## hexagonal Li₈SiO₆ (space group P6₃cm), (101̄0) face, outermost layer Li, subsurface LiO
r2SCAN results
perpendicular relaxation of the outermost lithium atoms away from the slab's central plane: 0.06 Å

## HfNi5 (space group F-43m), (100) surface, ending in half a plane of Ni over 2 Ni
r2SCAN results
perpendicular relaxation of the outermost nickel atoms away from the slab's central plane: -0.40 Å

## monoclinic CdGeAsP (space group Cc), (010) face, outermost layer P, subsurface Ge
r2SCAN results
perpendicular relaxation of the outermost phosphorus atoms away from the slab's central plane: 0.30 Å

## monoclinic RuMn₃Sc₂ (space group C2/m), (201̄) face, outermost layer a half layer of Mn, subsurface Sc
r2SCAN results
perpendicular relaxation of the outermost manganese atoms away from the slab's central plane: 0.06 Å

## CaNiGe (space group P4/nmm), (001) surface, ending in Ca over Ge
r2SCAN results
perpendicular relaxation of the outermost calcium atoms away from the slab's central plane: -0.03 Å

## monoclinic HgC₄N₃H₅Cl₂ (space group P2₁/m), (011) face, outermost layer a half layer of Hg, subsurface H
r2SCAN+rVV10 results
perpendicular relaxation of the outermost mercury atoms away from the slab's central plane: -0.21 Å

## Sr4FeSbO8 (space group Cmmm), (010) surface, ending in 2 O over 2 Sr
r2SCAN+U results
perpendicular relaxation of the outermost oxygen atoms away from the slab's central plane: -0.01 Å

## trigonal V₂Tl₄O₇ (space group P3̄m1), (0001) face, outermost layer Tl, subsurface 3 O
r2SCAN results
perpendicular relaxation of the outermost thallium atoms away from the slab's central plane: 0.20 Å

## Hf2Cr2C3 (space group C2/m), (001) surface, ending in Cr over C
r2SCAN results
perpendicular relaxation of the outermost chromium atoms away from the slab's central plane: -0.03 Å

## tetragonal Ge (space group P4₃2₁2), (100) face, outermost layer Ge, subsurface Ge, Ge and Ge
r2SCAN results
perpendicular relaxation of the outermost germanium atoms away from the slab's central plane: 0.49 Å

## Sr2ZnBiP (space group P21/m), (001) surface, ending in Sr over Bi
r2SCAN+rVV10 results
perpendicular relaxation of the outermost strontium atoms away from the slab's central plane: -0.23 Å

## tetragonal In₂Pd₄La (space group I4/mmm), (001) face, outermost layer a half layer of In, subsurface LaPd₄
r2SCAN results
perpendicular relaxation of the outermost indium atoms away from the slab's central plane: -0.05 Å